First-principles data

| Formula | Theory | Remark | Result |
|---|---|---|---|
| a single Pd adatom on monolayer MoS2 | r2SCAN+rVV10 | - | distance to the nearest S atom (at its lowest site) 2.32 Å; height above the clean surface's outermost atom (at its lowest site) 1.31 Å; Bader charge (at its lowest site) 0.22 e; magnitude of its Hirshfeld spin moment (at its lowest site) 0.00 μB |
| single Cu atom adsorbed on monolayer 1T-HfS$_2$ | r2SCAN+rVV10 | may depend on the cell and k-mesh | distance to the nearest S atom (at its lowest site) 2.20 Å; height above the clean surface's outermost atom (at its lowest site) 0.50 Å; Bader charge (at its lowest site) 0.49 e; magnitude of its Hirshfeld spin moment (at its lowest site) 0.01 μB |
| single adatom of Mo on a one-layer-thick WS$_2$ sheet | r2SCAN+rVV10 | functionals disagree on its spin | distance to the nearest S atom (at its lowest site) 2.65 Å; height above the clean surface's outermost atom (at its lowest site) 1.93 Å; Bader charge (at its lowest site) 0.49 e; magnitude of its Hirshfeld spin moment (at its lowest site) 4.81 μB |
| isolated Cu adatom on Cu(111) with 0.25 ML S | r2SCAN+rVV10 | the added element's arrangement is assumed | distance to the nearest S atom (at its lowest site) 2.21 Å; height above the clean surface's outermost atom (at its lowest site) 0.27 Å; Bader charge (at its lowest site) 0.44 e; magnitude of its Hirshfeld spin moment (at its lowest site) 0.00 μB |
| single Ru atom adsorbed on monolayer 1T-SnS$_2$ | r2SCAN+rVV10 | functionals disagree on its spin | distance to the nearest S atom (at the easiest hop's saddle) 2.25 Å; height above the clean surface's outermost atom (at the easiest hop's saddle) 1.38 Å; Bader charge (at the easiest hop's saddle) 0.48 e; magnitude of its Hirshfeld spin moment (at the easiest hop's saddle) 1.86 μB |